Formula; Space group; Method; Bulk modulus B0 [GPa]
WMnNdKO6; P2_1; r²SCAN+U; 125
GaY4Te3; P2/c; r²SCAN+rVV10; 62
Gd5Mo2O12; C2/m; r²SCAN; 166
ErFeIr; Imma; r²SCAN; 158